Computed values

| Formula | Symmetry | Functional | Static dielectric constant |
|---|---|---|---|
| orthorhombic InP<sub>4</sub>N<sub>7</sub> | Pmn2<sub>1</sub> | DFT (r2SCAN) | 16.3 |